Calculations on FeVO4 in Cmmm with DFT-PBE yield a formation enthalpy of -1.87 eV per atom. Measurements on FeVO4 (P-1) find a formation enthalpy of -277.72 kcal/mol (298 K).